Simulation summary

With r2SCAN+rVV10, we obtain for lead on the aluminum site (Pb_Al) in Al4Sb3As (P-43m) (alloy with an ordered atomic arrangement) a Bader charge of the Pb atom (defect charge +1) of 0.35 e, a Bader charge of the Pb atom (defect charge 0) of 0.37 e and a Bader charge of the Pb atom (defect charge -1) of 0.41 e.
Calculations on lead on the calcium site (Pb_Ca) in CaF2 (calcium fluoride) (Fm-3m) with r2SCAN meta-GGA yield a Bader charge of the Pb atom (defect charge +2) of 2.52 e, a Bader charge of the Pb atom (defect charge +1) of 2.03 e, a Bader charge of the Pb atom (defect charge 0) of 1.61 e, a Bader charge of the Pb atom (defect charge -2) of 0.28 e and a Bader charge of the Pb atom (defect charge -3) of -0.46 e.